We ran DFT (LDA) on the (101) face of Sn₄SbAs₂ (I4̄2m) (slab thickness = 10.5 Å) and found that its density of states within about 0.2 eV of the Fermi level is 0.587 states/eV per atom.
We ran optB88-vdW on In₁₀Sn₄Bi intermetallic (I4/m) and found that its density of states within about 0.4 eV of the Fermi level is 0.431 states/eV per atom.
When TlCuZrSe3 (Cmcm) is calculated with HISS+SOC, the computed smallest direct gap is 1.366 eV.
When a neutral Ni-on-B antisite defect (NiB) in hafnium nickel boride (HfNi₂B₂) (I4/mmm) (simulation box of 25 atoms) is calculated with DFT-HSE06, the density of states within about 0.4 eV of the Fermi level is 0.399 states/eV per atom.
When Pb substituting for In in Sc3In2AlN6 (P2/m) (1 in 4) is calculated with DFT-r2SCAN, the computed gap between filled and empty levels is 0.000 eV.
We ran SevenNet-l3i5+D3(BJ) (machine-learned potential) on breyite (CaSiO₃) (P1̄) and found that its energy of formation is -3.09 eV/atom. In experiments on it, the formation enthalpy is -1567.3 kJ/mol (wollastonite, 298 K).
We ran PBEsol+U on Sn incorporated on the vanadium sublattice (Sn_V) in strontium vanadium oxide (Sr₃V₂O₈) (R3̄m) (doped with 25% tin) (remark: doubtful: the cell's symmetry or starting geometry may have kept it from a lower structure) and found that its largest spin moment on one atom is 0.254 μB.
When Al₂Si₂S₃O₃ (P1) is calculated with DFT-PBEsol, the mean electronic relative permittivity is 5.493 and the long-wavelength refractive index (mean over directions) is 2.344.